Computed values

β-Si3N4 (space group P63/m), interstitial Al by HSE06 (remark: a lower state may be missing; a charge may not be stable; the carriers may be the host's own; the host's gap may be too narrow; this method missed its lab check) → transition level above valence band (-3/-4) 5.42 eV, transition level below conduction band (-3/-4) 0.35 eV
monoclinic ZrO2 (space group P21/c), Hg on Zr's site, net spin 1 μB at charge -1 and 0 μB at charge -2 by HISS (remark: one charge is never the lowest (negative U); this method missed its lab check) → transition level above valence band (-1/-2) 1.78 eV, transition level below conduction band (-1/-2) 4.35 eV
HfO2 (space group Pca21), Si on Hf's site next to Si on Hf's site, in its lowest form at each charge by r2SCAN (remark: its two charges lie on unlike sites or axes; not checked against measurements) → transition level above valence band (0/-2) 3.79 eV, pressure coefficient of the transition level's height above the valence band (0/-2) 58 meV/GPa, pressure coefficient of the transition level's depth below the conduction band (0/-2) -46 meV/GPa
4H-SiC, In on the C site, site 2b, first coordination shell 4 × Si, average site–Si distance 1.88 Å by r2SCAN with HSE06 band edges (remark: a charge may not be stable; an unsure finite-size correction; the host's gap may be too narrow; this method missed its lab check) → transition level above valence band (+4/+3) 0.29 eV, transition level below conduction band (+4/+3) 2.85 eV
a vacancy of Zr in free-standing monolayer 1T-ZrSe2 by rev-vdW-DF2 (remark: such values missed their lab check) → transition level above valence band (+2/0) -0.40 eV, transition level below conduction band (+2/0) 0.86 eV, transition level relative to the vacuum level (+2/0) -6.16 eV, transition level above valence band (0/-2) 0.47 eV, transition level below conduction band (0/-2) -0.01 eV, transition level relative to the vacuum level (0/-2) -5.29 eV
vacancy of S in free-standing monolayer PdS2 (pentagonal) by dielectric-dependent range-separated hybrid r2SCAN (remark: such values missed their lab check) → transition level above valence band (+1/0) 0.15 eV, transition level below conduction band (+1/0) 2.61 eV, transition level relative to the vacuum level (+1/0) -6.38 eV, transition level above valence band (0/-1) 2.32 eV, transition level below conduction band (0/-1) 0.43 eV, transition level relative to the vacuum level (0/-1) -4.21 eV
cadmium interstitial in hydrogenated silicon nitride glass (SiN:H), 20 at.% hydrogen, mean of per-cell minimum-energy sites by DD-PBE0 on r2SCAN geometries (remark: not checked against measurements; the glass is a bond-switching model) → transition level above valence band (+2/0) 2.67 eV
alpha-GaN, Ag interstitial defect by r2SCAN with HSE06 band edges + a hydrogenic model with r2SCAN's band mass (remark: a lower state may be missing; less sure for a partly filled d or f shell; the host's gap may be too narrow) → transition level above valence band (+1/0) 3.19 eV, transition level below conduction band (+1/0) 0.03 eV